r2SCAN+D4 gives Bi_{Sb}^× in tetragonal In2SbBi (P-4m2) (32-atom cell, chemical potentials of the pure elements) a defect formation enthalpy ΔH_f of 0.32 eV.
HSE predicts that the (010) facet of monoclinic ZrTa2C3 (C2/c) (film 4.8 angstroms in thickness) has a D(E) averaged from about 0.2 eV below to about 0.2 eV above E_F of 0.372 states/eV per atom.